## zinc-blende InP, pair made of Se incorporated on the P sublattice and a P monovacancy (SeP–VP), charge +1, spin 1/2, about C1 symmetry, nucleus: P with 4 In at 2.54 to 2.57 Å, 6.46 Å from the atom with the most spin
r2SCAN on HSE06 geometries results
remark: this charge is never the stable one
∫(ρ↑ − ρ↓) dV over the atom's Voronoi cell: 0.064 electrons

## paired Nb_Mo and O_Se substitutionals at adjacent sites in free-standing monolayer 2H-MoSe2
rev-vdW-DF2 results
remark: not checked against measurements
Eb for neutral pair from neutral constituents (energy released on pairing): 0.25 eV

## amorphous As2Se3 network, reaction Se-Se + HCl → Se-Cl + H-Se of one molecule with one Se-Se bond, at one 2.33 Å bond picked as typical, with the attacked Se bonded to 1 Se and 1 As, and the leaving Se to 1 Se and 1 As at an angle of 108° to the bond
r2SCAN+rVV10 results
remark: this method missed its lab check on reaction energies; a learned potential made the glass; includes a settling of the glass itself
free energy change of the reaction at 25 °C with every gaseous species at 1 bar: 0.68 eV
free energy change of the reaction at 400 °C with every gaseous species at 1 bar: 1.22 eV
free energy change of the reaction at 900 °C with every gaseous species at 1 bar: 1.90 eV

## SiH2I adsorbed on the silicon-terminated (112) face of tetragonal MoSi2 already covered with 14.5 fluorine atoms per square nanometer, 1.24 nm² cell
rev-vdW-DF2 results
remark: the surface itself rearranges; the layer rearranges into a higher form than its reference, and a lower one may exist; the layer has a lower arrangement that the search missed; may include a further rebuilding of the surface
shortest Si_ads–Si_surf distance: 2.41 Å
d_Si–H of the adsorbed species: 1.49 Å
d_Si–I of the adsorbed species: 2.44 Å

## polar orthorhombic (Pca21) Hf0.5Zr0.5O2 with C on 3.12% of the anion sites and compensating vacancies on 3.12% of the O sites, stress-free, one quasi-random Hf16Zr16C2O60 cell, uniform polarization reversal with the polar and spacer layers swapping roles
r2SCAN+rVV10 results
volume per cation at the transition state: 33.81 Å^3
computed E_gap (at the transition state): 2.56 eV

## MeOH adsorbed on fluorinated α-Al2O3(1-102), with 8.2 terminal F and 8.2 bridging F per nm², coverage 0.82 per nm², intact
HSE06-D3//r2SCAN+rVV10 results
remark: not checked against measurements; the surface is metastable, as it has a lower form; a bond of the surface opens
adsorption energy (negative if bound): -2.07 eV

## HfZrO4 (space group No. 7), Cr incorporated on the Hf sublattice (CrHf), polar orthorhombic phase, Hf and Zr in alternate (001) planes, charge -1, spin 3/2, about C1 symmetry, nucleus: Zr with 7 O at 2.04 to 2.27 Å, 3.36 Å from the atom with the most spin
hybrid DFT (HSE06) results
remark: hardly checked against measurements for such a metal; the isotropic part is numerically unsure by about 3 MHz; the isotropic part lacks core polarization
smallest-magnitude principal value of the ⁹¹Zr hyperfine tensor: -2.03 MHz
intermediate-magnitude principal value of the ⁹¹Zr hyperfine tensor: -2.24 MHz
A(⁹¹Zr) principal value (largest in magnitude): -3.01 MHz

## H interstitial in an amorphous Ga-Zn mixed oxide (Ga:Zn = 1:2 by moles of metal), 156-atom sample no. 6
HISS + transition-state theory with r2SCAN prefactors results
remark: a learned potential made the glass; the activation energy is too high, to judge by measurements
base-10 logarithm of the diffusivity prefactor D0 in cm²/s in the +1 charge state, 100–400 °C: -0.7

## MoO2(acac)2/O2 thermal ALD process for Mo on Mo(321), doses: 10 Pa for 2 s then 100 Pa for 10 s, with 5 s purges, acac: acetylacetonate
a mean-field microkinetic model on r2SCAN+rVV10//rev-vdW-DF2 (worse than guessing on published processes) results
remark: this model missed its lab check; every site acts as a step edge in the model; the precursor already loosens a ligand as it lands; the model has no sink for the precursor's carbon, so any that stays limits growth; saturation is unsure, as dense layers rebuild the surface; no growth of Mo, with solid MoO2 favoured; that may be false, as this functional puts deposition too far uphill
net Mo GPC at 100 °C: 0.00 atoms/nm²
net Mo GPC at 200 °C: 0.00 atoms/nm²
net Mo GPC at 400 °C: 0.00 atoms/nm²

## SiC(CH3)(NCH3)2 adsorbate on Ni(111)
RPBE//rev-vdW-DF2 results
remark: the same calculation in rev-vdW-DF2 missed its lab check; some starts fell apart, so it may be short-lived
ΔEf [CH4(g)/NH3(g)/SiH4(g)/H2(g) reference]: 6.73 eV

## a-In–Ga–Zn–O with cation ratio In:Ga:Zn = 2:1:3, O atom (bonded to 1 In and 3 Zn; to 2 In and 2 Zn without the defect; 3.73 Å from the defect) at an O vacancy holding one H (charge -1; as H on metal; the missing O was bonded to 3 In and 1 Zn; nearest metals In at 2.0 Å, In at 2.1 Å, Zn at 2.4 Å, Zn at 3.2 Å and Zn at 3.2 Å)
LAK on r2SCAN geometries results
remark: such values missed their lab check; a learned potential made the glass; it may ionize in a larger cell; metals trap two of the electrons, and in HSE06 such forms are almost never as stable as charge +1; includes a lasting rearrangement of the glass
¹⁷O quadrupolar coupling constant C_Q: -1.61 MHz

## reaction Rh(Me-amd)(CO)2* → Rh(CO)2* + Me-amd* on Rh(111) precovered with 15.9 Zn per nm², 1.57 nm² cell, Me-amd: N,N'-dimethylacetamidinate
rev-vdW-DF2 results
remark: the saddle is mainly another motion than the bond's breaking
rhodium-nitrogen distance in the activated complex (bond being broken): 2.20 Å
modulus of the imaginary harmonic frequency of the transition structure on a rigid slab: 52 cm-1
net Bader charge of the adsorbate at the transition state: -0.47 e
ZPE correction to the forward barrier: -0.01 eV